DFT results

Within PBE, orthorhombic CdHgZnTe3 (space group Imm2) is found to have a conduction-band effective mass of 0.03 m0.
α-MoTe2 was studied in rev-vdW-DF2, where its conduction-band effective mass equals 0.49 m0.
Within r2SCAN, Ga2AlP2As (space group P3m1) is found to have a conduction-band effective mass of 0.37 m0.
trigonal Cd2PbHg3S3Se3 (space group P31m) was studied in r2SCAN, where its conduction-band effective mass equals 0.10 m0.
Within r2SCAN, triclinic TiBrCl3 (space group P1) (remark: doubtful) is found to have a conduction-band effective mass of 5.05 m0.
monoclinic HfZrCl8 (space group P2) was studied in LDA, where its conduction-band effective mass equals 2.86 m0.
Within PBE, a two-dimensional crystal of SiSSe is found to have a conduction-band effective mass of 0.25 m0.
A sheet of AsSbI6 (space group R3) (1 layer) was studied in PBEsol+D3(BJ), where its conduction-band effective mass equals 0.38 m0.
Within PW91, orthorhombic WMo3S8 (space group Pmm2) (remark: doubtful) is found to have a conduction-band effective mass of 0.73 m0.
A two-dimensional crystal of rhombohedral InGaS2 (space group R3m) (2 layers thick) was studied in PBEsol, where its conduction-band effective mass equals 0.20 m0.
monoclinic Sb3AsO6 (space group P21) was studied in PBE+D3(BJ) (remark: doubtful), where its conduction-band effective mass equals 1.08 m0.
monoclinic Mg2GeO2Se2 (space group Cm) was studied in LDA (remark: doubtful: the gap is so narrow that the bands may be inverted), where its conduction-band effective mass equals 0.24 m0.
Within TASK, monoclinic BiSc2SbSe2Te4 (space group Pm) is found to have a conduction-band effective mass of 0.43 m0.
Within LDA, a two-dimensional crystal of monoclinic Sn3Ge5S4Se4 (space group Pm) (2 layers thick) is found to have a conduction-band effective mass of 0.33 m0.
Within mBJ, wurtzite AlN (space group P63mc) is found to have a conduction-band effective mass of 0.33 m0.
NaCl-type SrSe was studied in r2SCAN+D3(BJ), where its conduction-band effective mass equals 0.39 m0.
AgSbBr4 (space group P2/m) was studied in SCAN, where its conduction-band effective mass equals 0.64 m0.
Hf3Ge3N4O6 (space group Amm2) was studied in PBEsol, where its conduction-band effective mass equals 0.32 m0.
Within PBE, monoclinic InGa2Al2As4P (space group Cm) is found to have a conduction-band effective mass of 0.06 m0.
trigonal In2AlPAs2 (space group P3m1) was studied in PBEsol+D3, where its conduction-band effective mass equals 0.04 m0.
monoclinic In3Al3As5P (space group Cm) was studied in PBEsol, where its conduction-band effective mass equals 0.07 m0.
trigonal Li2InGaO4 (space group P-3m1) was studied in PBE, where its conduction-band effective mass equals 0.32 m0.
Al4AsPSb2 (space group Pm) was studied in rSCAN, where its conduction-band effective mass equals 0.35 m0.
monoclinic Tl6Al4Ga2S3Se9 (space group Cm) was studied in PBE+D3(BJ), where its conduction-band effective mass equals 0.09 m0.